Within DFT (r2SCAN), the Zn-decorated Σ7(321)/[-111] STGB in fcc-Cu (substituted for Cu, areal solute concentration 4.18 atoms/nm²) is found to have a nearest-neighbor Zn-Cu distance (shortest) of 2.50 Å, a Bader charge on the zinc solute of 0.32 e and an extra boundary-normal displacement of the grains compared with the clean boundary (positive = expansion) of 0.07 Å.